With HSE12, we obtain for Ag1 Rh1 W2 in Pmm2 a N(E) within ~0.2 eV of EF of 0.431 states/eV per atom and a mean magnitude of the group velocity on the Fermi surface of 5.889 10⁵ m/s.

Calculations on Au1 V8 in I4/mmm (-1% (001) biaxial strain) with r2SCAN yield a N(E) within ~0.2 eV of EF of 0.947 states/eV per atom, a strain energy per atom of 2.392 meV/atom and an avg. in-plane stress (+ = tension) of -2.904 GPa.

With PBEsol, we obtain for Ag2 Ba1 Pt3 in P6/mmm a N(E) within ~0.2 eV of EF of 0.353 states/eV per atom.

Calculations on Mo1 Nb1 Pd1 in P4/nmm with rMS-RPBEl yield a N(E) within ~0.2 eV of EF of 0.646 states/eV per atom.

With LDA, we obtain for Ag1 Mo1 Pt2 in P4/mmm a N(E) within ~0.2 eV of EF of 0.550 states/eV per atom and a mean magnitude of the group velocity on the Fermi surface of 5.502 10⁵ m/s.

With optB88-vdW, we obtain for Al1 Nb2 Ti1 in P4_2/mmc a N(E) within ~0.2 eV of EF of 1.351 states/eV per atom.

Calculations on Al1 Ti4 in I4/m (cell parameters taken from Zr4Al) with WC yield a N(E) within ~0.2 eV of EF of 1.528 states/eV per atom, a spin polarisation in the vicinity of the Fermi level of 7.41 % and a largest local magnetic moment (spin contribution) of 0.162 μ_B.

Calculations on Zr2IClBr4 in Pm with LDA yield a N(E) within ~0.2 eV of EF of 0.473 states/eV per atom.

Calculations on Ni1 Si4 Ti1 in P4/mmm (+0.8% (100) biaxial strain) with PBEsol yield a N(E) within ~0.2 eV of EF of 0.358 states/eV per atom, a direction-averaged ωp of 4.121 eV, a ρ × λ (directional average) of 15.57 10⁻¹⁶ Ω m², a strain energy per atom of 1.565 meV/atom and an avg. in-plane stress (+ = tension) of 2.207 GPa.

With AM05, we obtain for alpha-Sr2VO4 in I4/mmm (+2.4% (100) biaxial strain) a N(E) within ~0.2 eV of EF of 0.324 states/eV per atom, a spin polarisation in the vicinity of the Fermi level of 82.88 % and a largest local magnetic moment (spin contribution) of 0.760 μ_B.

Calculations on As1 Ni1 Sc2 in Amm2 with LDA yield a N(E) within ~0.2 eV of EF of 0.680 states/eV per atom and a mean magnitude of the group velocity on the Fermi surface of 2.565 10⁵ m/s.

Calculations on Au1 Pd2 Sn2 in P-3m1 with PBEsol yield a N(E) within ~0.2 eV of EF of 0.291 states/eV per atom.

Calculations on ordered CdSnS1.5Te0.5 in Amm2 with vdW-DF3-opt2 yield a N(E) within ~0.2 eV of EF of 0.243 states/eV per atom.

With v2-sregTM, we obtain for Mn2Ga2S5 in P-3m1 (remark: not the ground state; doubtful) a N(E) within ~0.2 eV of EF of 0.130 states/eV per atom.

Calculations on Au3 Pt1 in P4/mmm with HSE12s yield a N(E) within ~0.2 eV of EF of 0.306 states/eV per atom and a mean magnitude of the group velocity on the Fermi surface of 10.14 10⁵ m/s.

Calculations on Mg2ScZn6 in P6/mmm (on the lattice of Mg2TiZn6) with r2SCAN+D3(BJ)-ATM yield a N(E) within ~0.2 eV of EF of 0.426 states/eV per atom.

Calculations on Ni1 Rh2 V1 in P4/mmm with LDA+SOC yield a N(E) within ~0.2 eV of EF of 1.008 states/eV per atom.

With SCAN, we obtain for Mg1 Sn1 V1 in P4/nmm (at 4 GPa) a N(E) within ~0.2 eV of EF of 0.561 states/eV per atom.

Calculations on Ga1 Ge1 La1 Zn2 in Imm2 with HSE12s+SOC yield a N(E) within ~0.2 eV of EF of 0.223 states/eV per atom.

Calculations on Au3Cu5 in Cmmm (at 6 GPa) with PBEsol yield a N(E) within ~0.2 eV of EF of 0.282 states/eV per atom.

Calculations on Co1 Mn2 Sn1 in F-43m with LDA yield a N(E) within ~0.2 eV of EF of 1.043 states/eV per atom, a mean magnitude of the group velocity on the Fermi surface of 1.032 10⁵ m/s, a spin polarisation in the vicinity of the Fermi level of 88.61 % and a largest local magnetic moment (spin contribution) of 2.631 μ_B.

With r2SCAN, we obtain for Lu2 Sb1 Te1 in R3m a N(E) within ~0.2 eV of EF of 0.553 states/eV per atom, a mean magnitude of the group velocity on the Fermi surface of 3.817 10⁵ m/s, a direction-averaged ωp of 2.993 eV, a ħω_p,ab of 3.499 eV, a c-axis Drude plasma frequency of 1.549 eV and a ρ × λ (directional average) of 23.21 10⁻¹⁶ Ω m².

Calculations on B1 Ba1 Ir2 P1 in I4mm with PBEsol yield a N(E) within ~0.2 eV of EF of 0.242 states/eV per atom, a modulus of rigidity (Hill average) of 67.65 GPa, a Young's modulus (Voigt–Reuss–Hill average) of 168.2 GPa, a C11 of 270.6 GPa, a C12 of 114.2 GPa and a C13 of 47.46 GPa.

With rev-vdW-DF2, we obtain for Cd1 Ru2 Sc3 in P4/mmm (remark: doubtful) a N(E) within ~0.2 eV of EF of 0.665 states/eV per atom.